magnesium tantalate (MgTa₂O₆) in C2/m, No. 12 / RPA@r2SCAN / formation energy from the elements -3.00 eV per atom
LiTaPtCd in F-43m, No. 216 / RPA@r2SCAN / formation energy from the elements -0.33 eV per atom